the reaction MoHCp(CO)3* → MoH(cyclo[CCHCHCHCH])(CO)3* + H* on Mo(110) precovered with 11.4 H per nm², 1.75 nm² cell by r2SCAN+rVV10//rev-vdW-DF2 (remark: the same calculation in rev-vdW-DF2 missed its lab check on clean surfaces' barriers; the barrier may be far too high, as the path may not begin at the reactant's lowest pose; it binds differently on the clean surface) => ΔE_TS relative to the clean surface (gas-phase reference for both) 1.06 eV
In-Ga-Zn oxide (amorphous, 1:3:2 metal atomic ratio), O atom (bonded to 3 Ga; 3.48 Å from the defect) at an O vacancy with one H 2.6 Å away (charge -1; as H on metal; the missing O was bonded to 1 Ga and 3 Zn; the metals nearest to the vacant site are Ga at 1.5 Å, Zn at 1.7 Å, Zn at 1.8 Å, Zn at 3.0 Å and Ga at 3.3 Å) by r2SCAN meta-GGA (remark: not checked against measurements; a learned potential made the glass; metals trap two of the electrons, and in HSE06 such forms are almost never as stable as charge +1; without the cell's charged background, about 0.2 eV higher per unit of positive charge; with the core hole its sign may differ) => initial-state chemical shift of the O 1s binding energy from its mean in the defect-free film 0.34 eV, change in the atom's initial-state O 1s binding energy on introducing the defect -0.39 eV
V_O + 2H defect close to the HfO2/Si(001) interface, a-HfO2, 2.7 Å from interface 1 = upper Si(001) surface in contact with HfO2 by r2SCAN meta-GGA (remark: one site in one model; shallow levels aren't counted) => ground-state charge state in the p-type limit (E_F at the Si VBM) 2 e, q(E_F = E_C), Si 0.00 e
bare Ta(110), intact adsorbed acetic acid, coverage 0.81 per nm² by r2SCAN on r2SCAN+rVV10 geometries (remark: at best metastable, as a reacted form is lower) => WF after adsorption 4.01 eV
In-Ga-Zn oxide (amorphous, 1:4:1 metal atomic ratio), O atom (bonded to 2 Ga and 1 Zn at 1.86 to 1.97 Å), pristine, quenched model 7 by r2SCAN meta-GGA (remark: such values missed their lab check; a learned potential made the glass) => NQCC C_Q for ¹⁷O 4.06 MHz, electric field gradient asymmetry parameter 0.20
reaction cyclo[CCCCHCHCH]* → CCHCHCHCC* on Si-terminated tetragonal WSi2(112) precovered with 14.5 Si per nm², cell cross-section 1.24 nm^2 by rev-vdW-DF2 (remark: this method missed its lab check on clean surfaces' barriers; the surface itself rearranges; the layer rearranges into a lower form than its reference; the search may have missed a lower arrangement of the layer) => intrinsic activation energy of the surface step, from the adsorbed reactant 2.28 eV
Si0.5Ge0.5(100)-(2×1), with one H on each dimer atom, etch step (*Ge)2(*SiH)Ge• + C2F6(g) → (*Ge)2(*SiH)GeF + CF3(CF2)(g) (the dangling bond taking F from C2F6), 1.22 nm² cell by r2SCAN+rVV10 (remark: one random arrangement of the alloy) => length of the new germanium–fluorine bond in the reaction product 1.77 Å
wurtzite gallium mononitride, B–vacancy defect pair (B_Ga–V_N), charge +3, Cs symmetry, local vibrational mode: the 2nd highest of 9 by r2SCAN meta-GGA => proportion of the vibrational mode's kinetic energy localised on the boron of the defect 0.66, mode kinetic energy fraction on N at 1.53 Å from the defect's B 0.10, fraction of the mode's kinetic energy on an N atom 1.52 Å from the defect's B (larger fraction of 2 such atoms) 0.10, proportion of the vibrational mode's kinetic energy carried by an N neighbour 1.52 Å away from the B of the defect (lesser share of 2 such neighbours) 0.08, polar angle θ of the displacement relative to c (defect B) 19 °
intermediate in aqueous H3PO4 cleavage of the Si-N bond of Si(OH)3-NHSiH3, a Si3N4 cluster model, 1 further explicit water, etchant at 1 mol/L, associative path; at this point: adduct by B3LYP-D4/C-PCM => Si(central)–N(leaving) bond length 1.980 Å
cubic carborundum (space group F-43m, no. 216), (110) equi-biaxial tensile straining with free Poisson relaxation perpendicular to the plane by r2SCAN meta-GGA => in-plane normal stress component parallel to [001] at the stress maximum (positive if tensile) 48.6 GPa, in-plane normal stress σ ⊥ [001] at σ_max (+ for tension) 44.4 GPa, shortest Si–C bond length at peak stress among bonds present in the unstrained crystal 1.94 Å, max. Si-C interatomic distance at max. stress (zero-strain neighbor list) 2.27 Å
atomic Al adsorbed on Al/Co-terminated CoAl(110) precovered with 5.5 P per nm², 0.91 nm² cell by optB88-vdW//rev-vdW-DF2 (remark: the same calculation in rev-vdW-DF2 missed its lab check on clean surfaces) => ΔE_form vs. Al(s) -0.57 eV, weakening of adsorption relative to the clean surface (positive if weaker) 0.03 eV
clean W(110), N atom (bonded to 2 C and Si, and to W of the surface; one of 3 alike) of intact adsorbed SiH(NMe2)3, coverage = 0.88/nm2 by PBEsol ΔSCF on r2SCAN+rVV10 geometries (remark: its lab check passed, but had no case like this; at best metastable, as a reacted form is lower) => binding energy of the N 1s photoemission line (zero at the Fermi level, calibrated using one measured line) 399.42 eV
In-Ga-Zn oxide (amorphous, 1:1:2 metal atomic ratio), Zn atom (neighbours O at 1.92, 2.00 and 2.05 Å; H at 1.69 Å; nearest metal Zn at 3.03 Å; 1.69 Å from the defect) at an O vacancy holding one H (charge +1; as H on metal; the missing O was bonded to 1 Ga and 3 Zn; nearest metals Zn at 1.8 Å, Zn at 1.8 Å, Zn at 2.2 Å, Ga at 2.7 Å and Zn at 3.3 Å) by HSE06 ΔSCF on r2SCAN geometries (remark: not checked against measurements; a learned potential made the glass; without the cell's charged background, about 0.2 eV higher per unit of positive charge) => Zn 2p core-level shift (CLS) from the mean Zn binding energy in the pristine film 0.24 eV
zincblende zinc monosulfide, Pd in an interstitial position (Pd_i) by HSE06 hybrid DFT (remark: a lower state may be missing; a further charge may be stable; this method missed its lab check) => minimum stable charge q_min 0.00 e
non-crystalline In-Ga oxide of metal composition In:Ga = 1:5, In atom (bonded to 6 O; 3.69 Å from the defect) at interstitial H (charge -1; as H on metal; nearest metals Ga at 1.5 Å, In at 2.2 Å, Ga at 2.7 Å, Ga at 3.1 Å and Ga at 3.2 Å) by HSE06 on r2SCAN geometries (remark: such values missed their lab check, which had only other elements; a learned potential made the glass; usually not the lowest form at this charge) => ¹¹⁵In quadrupolar coupling constant C_Q 246 MHz
non-crystalline In-Zn oxide of metal composition In:Zn = 1:1, In atom (bonded to 4 O; to 5 O without the defect; 2.44 Å from the defect) at an O vacancy holding one H (charge +1; as H on metal; the missing O was bonded to 1 In and 2 Zn; nearest metals Zn at 1.8 Å, Zn at 1.9 Å, In at 2.4 Å, In at 3.4 Å and Zn at 3.5 Å) by LAK on r2SCAN geometries (remark: such values missed their lab check, which had only other elements; a learned potential made the glass) => ¹¹⁵In quadrupolar coupling constant C_Q 280 MHz